Calculated properties

C7H8ClNO6 [P-1] by r²SCAN+rVV10 => electron effective mass 2.30 electron masses